DFT results

A phosphorus dopant on a tellurium site (PTe) (site 2 of 2) in La6GeTe3S2 (space group C2/m, No. 12) (1 out of 9) was studied in DFT (r2SCAN), where its substitution energy E_sub equals 0.25 eV. Within DFT-PBEsol, Sc2Ru3Al (space group Cmmm, No. 65) is found to have a K0 of 172 GPa. A calcium dopant on a barium site (CaBa) in Ba2Nb2O7 (space group C2/m, No. 12) (1 out of 6) was studied in hybrid DFT (HSE06), where its theoretical widest DOS gap near the Fermi level EF equals 5.688 eV and its theoretical ε(lowest unoccupied) − ε(highest occupied) equals 5.688 eV. A two-dimensional (2D) nanosheet of Hf3TiTe8 (space group R-3m, No. 166) (1-layer) was studied in rev-vdW-DF2, where its cleaving energy equals 0.33 J/m2. Mg2CdHg5S8 (space group I-42m, No. 121) was studied in r2SCAN50 (remark: doubtful: it includes the strain energy of another functional's geometry), where its E_mix (ref. MgCd3S4 and MgHg3S4, both P-4m2) equals 0.038 meV atom⁻¹. Within DFT (LDA), a neutral Se-on-Co antisite in a sheet of CoPtSe4 (36-atom cell) is found to have an electronic density of states near the Fermi level (within about 0.4 eV) of 0.720 states/eV per atom. Within DFT (r2SCAN), Ga3B2P5 (space group R3m, No. 160) is found to have a unit-cell edge length a of 3.602 Å and a c-axis lattice parameter of 44.68 Å. Within DFT-PBEsol, Ba substituting for La (next to 4 La and 12 Pt) in La3YPt8 (space group Cm) (1 in 9) (remark: doubtful: the average over energy may be far from the value at the Fermi level itself, and can even change the other way) is found to have an electronic density of states near the Fermi level (within about 0.4 eV) of 0.494 states/eV per atom. the Rb2TaCl6(111) surface (space group Fm-3m, No. 225) (film 5.7 angstroms in thickness) was studied in DFT (r2SCAN), where its electronic density of states near the Fermi level (within about 0.2 eV) equals 1.209 states/eV per atom. A neutral Mo vacancy in Ti3Mo3Ge2Si (space group P31m) (27-atom cell, from the pure elements) was studied in hybrid DFT (HSE06) (remark: doubtful: it includes the strain energy of another functional's geometry), where its energy of formation equals 1.67 eV. the Sr5N2S2(010) surface (space group C2/m, No. 12) (film 9.7 angstroms in thickness) was studied in optB88-vdW (remark: doubtful: it includes the strain energy of another functional's geometry), where its surface energy per unit area equals 0.74 J/m2. The (010) surface of ScSbTe3 (space group Pnma) (8.4 Å film) was studied in WC (remark: doubtful: it includes the strain energy of another functional's geometry), where its surface energy per unit area equals 0.40 J/m2.